Computed values

surface reaction HCOOH_ads → HCOO_ads + H_ads on Mo(110) with 2.9 × 10¹⁴ cm⁻² of preadsorbed (CH3)3CN, periodic surface cell of 1.75 square nanometres | rev-vdW-DF2 (remark: this method missed its lab check on clean surfaces' barriers; any barrier to entering the layer is left out) | transition-state energy relative to the gas-phase reactant: -0.88 eV